First-principles data

cluster of 5 Sb atoms on the bare MgO(100) surface, adsorbed without reacting with the surface by r²SCAN+rVV10 (remark: this method missed its lab check; the flat form isn't level) => energy of the heaped or upright form less the flat-lying form -0.46 eV
α-quartz SiO2 [P3221], F on O's site next to Hf on Si's site, net spin 1 μB at charge 0 and 0 μB at charge -1, in a metastable form at charge -1 by hybrid DFT (HSE06) (remark: it has rearranged away from the named sites; one charge is never the lowest (negative U); such energies were too low in their lab check) => vertical emission energy if radiative (electron capture at charge 0) 1.14 eV, vertical photoionization energy (electron release from charge -1) 5.01 eV, vertical emission energy if radiative (hole capture at charge -1) 2.81 eV, vertical photoionization energy (hole release from charge 0) 6.69 eV
diamond (carbon), Be_C–Ge_C, ground-state configuration in each charge state by hybrid DFT (HSE06) => transition level above valence band (0/-1) 3.70 eV, pressure coefficient of the transition level's height above the valence band (0/-1) 13 meV/GPa, pressure coefficient of the transition level's depth below the conduction band (0/-1) -8 meV/GPa
AlH2(CH3) on Al/Cu-terminated θ-CuAl2(101) by rev-vdW-DF2 (remark: this method missed its lab check) => adsorption energy (negative if bound) -1.63 eV, formation energy (against Al(s), CH4(g) and H2(g)) -0.04 eV